Computed values

According to RPBE, C diffusion in fcc Cu along the Σ3 (111) symmetric tilt grain boundary with tilt axis [1-10] (remark: the same calculation in r2SCAN missed its lab check) has a [1-10] diffusion activation energy, migration plus any defect formation of 0.90 eV, a [11-2] diffusion activation energy, migration plus any defect formation of 0.90 eV, a change in diffusion activation energy from bulk to boundary (direction of lowest activation energy) of -0.16 eV and an Ea,gb(min) − Ea,bulk + ΔE_seg of -0.19 eV.